{"compound": "HfV6P4", "space_group": "P-6m2", "system": "neutral P vacancy (6-fold site), 33-atom cell", "method": "TASK", "density of states within about 0.4 eV of the Fermi energy [states/eV per atom]": 0.739}
{"compound": "monoclinic ZnP2", "system": "substitutional beryllium impurity at the phosphorus site (site 1 of 4), 1 in 32", "method": "r²SCAN", "unit cell dimension a [angstrom]": 8.920, "cell parameter along the b axis [angstrom]": 7.316, "c-axis length [angstrom]": 7.291, "mean distance between the dopant and its 4 nearest neighbours [angstrom]": 2.180, "change in cell volume per atom [%]": -1.119}